DFT results

According to r²SCAN, CNUW (Pnma) has a calculated electronic band gap of 0.0 eV.

According to HSE06, LuSeCl (Pmmn) has a calculated electronic band gap of 3.1 eV.

According to r2SCAN0, F13Na5Zr2 (C2/m) has a calculated electronic band gap of 10.0 eV.

At the r²SCAN level, Ag2I4LiNa (P2/m) shows a calculated electronic band gap of 1.3 eV.

According to r²SCAN, Ba3BeSi3Zn2 (P-62m) has a calculated electronic band gap of 0.0 eV.

According to HSE06, TiS2I2 (C2/m) has a calculated electronic band gap of 1.6 eV.

At the HSEsol level, AgHgRbTe2 (I-4m2) shows a calculated electronic band gap of 0.9 eV.

According to r2SCAN+rVV10, CuSTl (Pnma) has a calculated electronic band gap of 0.9 eV.